Calculated properties

Compound	System	Theory	Remark	Result
amorphous SiO₂ surface with 4.1 F atoms per nm²	butanethiol adsorbed, 1.45 nm² cell	transition-state theory on ωB97M-V//r2SCAN+rVV10	not checked against measurements; one patch of a glass that a learned potential made; the slab has a lower form	Arrhenius activation energy of molecular desorption (250 °C) 0.61 eV; log10 of the rate constant of molecular desorption in s⁻¹ (150 °C) 9.8; log10 of the rate constant of molecular desorption in s⁻¹ (250 °C) 11.2; log10 of the rate constant of molecular desorption in s⁻¹ (350 °C) 12.1; log10 of the rate constant of molecular desorption in s⁻¹ (450 °C) 12.8
β-Si₃N₄(0001) with 6.0 OH/nm² and 6.0 NH/nm²	dicarbonyl(cyclopentadienyl)(ethyl)ruthenium adsorbed, 1.50 nm² cell	transition-state theory on optB88-vdW//r2SCAN+rVV10	not checked against measurements; the slab has a lower form	Arrhenius activation energy of molecular desorption (250 °C) 0.71 eV; log10 of the rate constant of molecular desorption in s⁻¹ (150 °C) 9.1; log10 of the rate constant of molecular desorption in s⁻¹ (250 °C) 10.7; log10 of the rate constant of molecular desorption in s⁻¹ (350 °C) 11.8; log10 of the rate constant of molecular desorption in s⁻¹ (450 °C) 12.6
Ru(0001) (clean surface)	dicarbonyl(cyclopentadienyl)cobalt adsorbed, 1.01 nm² cell	transition-state theory on r2SCAN+rVV10	-	Arrhenius activation energy of molecular desorption (250 °C) 3.83 eV; log10 of the prefactor of molecular desorption in s⁻¹ (250 °C) 19.5; log10 of the rate constant of molecular desorption in s⁻¹ (150 °C) -26.2; log10 of the rate constant of molecular desorption in s⁻¹ (250 °C) -17.4; log10 of the rate constant of molecular desorption in s⁻¹ (350 °C) -11.5; log10 of the rate constant of molecular desorption in s⁻¹ (450 °C) -7.3
amorphous HfO₂ surface with an OH density of 6.7 nm⁻²	methylsilane adsorbed, 1.19 nm² cell	transition-state theory on optB88-vdW//r2SCAN+rVV10	not checked against measurements; one patch of a glass that a learned potential made	Arrhenius activation energy of molecular desorption (250 °C) 0.53 eV; log10 of the rate constant of molecular desorption in s⁻¹ (150 °C) 9.3; log10 of the rate constant of molecular desorption in s⁻¹ (250 °C) 10.5; log10 of the rate constant of molecular desorption in s⁻¹ (350 °C) 11.3; log10 of the rate constant of molecular desorption in s⁻¹ (450 °C) 11.9
clean TiN(100) surface	1-octanethiol adsorbed, 1.78 nm² cell	transition-state theory on r2SCAN+rVV10	not checked against measurements	Arrhenius activation energy of molecular desorption (250 °C) 1.45 eV; log10 of the prefactor of molecular desorption in s⁻¹ (250 °C) 19.5; log10 of the rate constant of molecular desorption in s⁻¹ (150 °C) 2.2; log10 of the rate constant of molecular desorption in s⁻¹ (250 °C) 5.5; log10 of the rate constant of molecular desorption in s⁻¹ (350 °C) 7.8; log10 of the rate constant of molecular desorption in s⁻¹ (450 °C) 9.3
amorphous Al₂O₃ surface with an OH density of 7.2 nm⁻²	MoO2Cl2 adsorbed on a full inhibitor layer of butylphosphonic acid (bound by BuPO3H2 + OH* → PC4H10O3* + H2O; 5.4 per nm²), less one molecule per cell,, 1.11 nm² cell	transition-state theory on ωB97M-V//r2SCAN+rVV10	not checked against measurements; one patch of a glass that a learned potential made; the reference layer relaxed to a lower form; the slab has a lower form; with estimated vibrations	Arrhenius activation energy of molecular desorption (400 °C) 1.28 eV; log10 of the rate constant of molecular desorption in s⁻¹ (250 °C) 6.1; log10 of the rate constant of molecular desorption in s⁻¹ (400 °C) 8.8; log10 of the rate constant of molecular desorption in s⁻¹ (550 °C) 10.6
W(110) (clean surface)	HfCl4 adsorbed on a full inhibitor layer of dichlorodimethylsilane (bound by SiMe2Cl2 → SiC2H6* + 2 Cl*; 2.0 per nm²), less one molecule per cell,, 1.48 nm² cell	transition-state theory on r2SCAN+rVV10	not checked against measurements; the inhibitors move aside, over an unknown barrier; with estimated vibrations	Arrhenius activation energy of molecular desorption (250 °C) 2.87 eV; log10 of the prefactor of molecular desorption in s⁻¹ (250 °C) 18.3; log10 of the rate constant of molecular desorption in s⁻¹ (150 °C) -15.9; log10 of the rate constant of molecular desorption in s⁻¹ (250 °C) -9.4; log10 of the rate constant of molecular desorption in s⁻¹ (350 °C) -4.9
Cu(111) (clean surface)	trihydrido(trimethylamine)aluminium adsorbed, 0.88 nm² cell	transition-state theory on optB88-vdW//r2SCAN+rVV10	not checked against measurements	Arrhenius activation energy of molecular desorption (250 °C) 1.34 eV; log10 of the rate constant of molecular desorption in s⁻¹ (150 °C) 1.0; log10 of the rate constant of molecular desorption in s⁻¹ (250 °C) 4.1; log10 of the rate constant of molecular desorption in s⁻¹ (350 °C) 6.2; log10 of the rate constant of molecular desorption in s⁻¹ (450 °C) 7.6